[r²SCAN on r²SCAN+rVV10 geometries] unsupported (010) nanosheet comprising 6 cationic layers of orthorhombic Pca21-HfO₂, polar axis c, 2×1 cell, bare, doped with 2 Y for Hf and 1 O vacancy per 53 Å² cell, dopants in the outermost cation layer at the face with the higher vacuum level before doping (remark: not checked against measurements): solution energy relative to bixbyite Y₂O₃ and monoclinic HfO₂ = -0.133 eV per Y, ΔE_vac(doped) − ΔE_vac(undoped), both taken as the originally higher-E_vac face minus the originally lower one = -1.80 eV
[r²SCAN on r²SCAN+rVV10 geometries] unsupported (111) nanosheet comprising 6 cationic layers of orthorhombic Pca21-ZrO₂, polar axis c, with 1 × (OH⁻ added on the positive face and H⁺ added on the negative face), doped with 2 Y for Zr and 1 O vacancy per 46 Å² cell, dopants in the outermost cation layer at the polarization's positive face (remark: not checked against measurements; includes a lasting rearrangement of the host): solution energy relative to bixbyite Y₂O₃ and monoclinic ZrO₂ = -0.776 eV per Y
[LDA on r²SCAN+rVV10 geometries] a free-standing (110) film of 6 cation layers cut from rutile (P42/mnm) TiO2, 2×1 cell, bare, doped with 2 Y for Ti and 1 O vacancy per 38 Å² cell, dopants in the middle layers (remark: not checked against measurements): solution energy (taking up bixbyite Y2O3 and giving off rutile TiO2) = 0.796 eV per Y, size of the change in the vacuum-level discontinuity caused by doping = 0.67 eV
[r²SCAN+rVV10] unsupported (010) nanosheet comprising 6 cationic layers of orthorhombic Pca21-Hf₀.₅Zr₀.₅O₂, polar axis c, Hf and Zr in alternate planes, 2×1 cell, bare, doped with 2 Y for Hf and 1 O vacancy per 53 Å² cell, dopants in the middle layers (remark: not checked against measurements; includes a rearrangement of a face): solution energy relative to bixbyite Y₂O₃ and monoclinic HfO₂ = -0.143 eV per Y, size of the change in the vacuum-level discontinuity caused by doping = 0.14 eV